DFT results

When a neutral Se vacancy (next to 2 Mo and 1 Ti) in orthorhombic TiMo2NbSe8 (Pmm2, orthorhombic) (24-atom supercell) is calculated with DFT-r2SCAN, the density of states within about 0.4 eV of the Fermi level is 0.465 states/eV per atom. When a neutral Hf-on-Ag antisite in HfRh2Ag (P4/mmm) (32-atom cell, from the pure elements) is calculated with MACE-MPA-0 (machine-learned potential), the formation energy is -1.80 eV.